Computed values

Be₄SeO₃ in #215 by rSCAN -> energy of mixing from BeSe and BeO in the F-43m structure 458.4 meV/atom